ZrRh₂Cu (Fm3̄m) / hybrid DFT (HSE06) / theoretical band gap 0.00 eV
In₃Ga₂As₄P (Cm) / SCAN+rVV10 (remark: doubtful: the cell isn't fully relaxed) / theoretical band gap 0.26 eV
Y₄FeRuNi₂ (I4/mmm), -1.5% biaxial strain parallel to (110) / DFT-PBEsol / theoretical band gap 0.00 eV
Mn₃Rh (Pm3̄m), biaxially strained by +2.25% in the (001) plane, cell otherwise fixed / PBEsol+SOC / theoretical band gap 0.00 eV
TaMoS₃Te (P3m1) / rev-vdW-DF2 / theoretical band gap 0.00 eV
La₃YO₄F₄ (I4mm) / hybrid DFT (HSE06) / theoretical band gap 6.05 eV
Ta₃Ge₂Si₄ (C222) / hybrid DFT (HSE06) / theoretical band gap 0.00 eV
Ag₄SrPbO₄ (C2) / hybrid DFT (HSE06) / theoretical band gap 2.78 eV